## ScGaAlInO6 in R3, uniaxial strain ∥ [0001]: -0.75%
DFT-LDA results
remark: without LO-TO splitting
highest-frequency Γ mode without LO–TO splitting: 686 cm^-1